Computed values

Task: estimate the GGA-PBE result for InAlO3 in P6_3/mmc.
Answer: formation energy -2.2 eV per atom

Q: What does GGA-PBEsol give for InAlSe3 in C2/m?
A: The formation energy is -0.6 eV per atom.

Task: estimate the PBE+D4 result for BiSe (bismuth monoselenide) in F-43m (remark: doubtful: it includes the strain energy of another functional's geometry).
Answer: formation energy 0.2 eV per atom
Experiment gives BiSe (P-3m1) a formation enthalpy of -0.249 eV/atom (298.15 K, direct synthesis calorimetry).

Q: What does MACE-MPA-0 (machine-learned potential) give for a two-dimensional crystal of HfSnSe2Te2?
A: The formation energy is -0.7 eV per atom.

Task: estimate the r²SCAN result for Au5HBr4 in I4/mmm (remark: doubtful: it includes the strain energy of another functional's geometry).
Answer: formation energy 0.0 eV per atom

Task: estimate the GGA-PBEsol result for Zr3Mo3C2N4 in P-3m1.
Answer: formation energy -0.5 eV per atom

Q: What does SevenNet-l3i5 (machine-learned potential) give for HfZrTaN3 in P3m1?
A: The formation energy is -1.5 eV per atom.

Task: estimate the GGA-PBE result for BaNbS3 in P6_3/mmc (remark: doubtful: it includes the strain energy of another functional's geometry).
Answer: formation energy -1.5 eV per atom

Task: estimate the PET-OMat-S (machine-learned potential) result for In2GaAlN4 in P3m1.
Answer: formation energy -0.4 eV per atom

Q: What does GGA-PBEsol give for CdHgSeTe in R3m?
A: The formation energy is -0.3 eV per atom.

Task: estimate the PET-OMat-S (machine-learned potential) result for MnRuPtNi5 in Immm.
Answer: formation energy 0.0 eV per atom

Q: What does GGA-PBEsol give for Pt2AuAg in P2/m?
A: The formation energy is 0.0 eV per atom.

Q: What does GGA-PBEsol give for AuBiTe2 in P3m1?
A: The formation energy is 0.1 eV per atom.

Q: What does PBE+U give for MgFeAs2O7 in C2?
A: The formation energy is -2.0 eV per atom.

Task: estimate the PBE+D3 result for MgZnSe2 in Cmmm.
Answer: formation energy -0.9 eV per atom

Q: What does PBE+U give for Ba2EuGe2 in P43212?
A: The formation energy is -0.5 eV per atom.

Task: estimate the r²SCAN result for InSbS2 in P-6m2 (remark: doubtful: it includes the strain energy of another functional's geometry).
Answer: formation energy 0.0 eV per atom

Q: What does GGA-PBE give for B27 titanium monosilicide (remark: doubtful: it includes the strain energy of another functional's geometry)?
A: The formation energy is -0.8 eV per atom.
When it is measured, the formation enthalpy is -39.2 kcal/mol, or -0.85 eV/atom (orthorhombic).

Q: What does MS2 give for MoWS4 in P-6m2 (remark: doubtful: it includes the strain energy of another functional's geometry)?
A: The formation energy is -0.9 eV per atom.

Task: estimate the GGA-PBEsol result for Ag2CuSn in Pmm2.
Answer: formation energy 0.0 eV per atom

Task: estimate the GGA-PBEsol result for CSn3O8 in R3m.
Answer: formation energy -1.0 eV per atom

Q: What does GGA-PBEsol give for ZrC (zirconium monocarbide) in P6_3mc (initial space group P63mc, form 2)?
A: The formation energy is -0.3 eV per atom.
Experiment gives ZrC (Fm-3m) a formation enthalpy of -48.5 kcal/mol (298 K).

Task: estimate the GGA-PBE result for ZrSi5C3Ge3 in P3m1 (remark: doubtful: it includes the strain energy of another functional's geometry).
Answer: formation energy 0.1 eV per atom

Q: What does SevenNet-l3i5 (machine-learned potential) give for RuOS in Pmn2_1?
A: The formation energy is -0.3 eV per atom.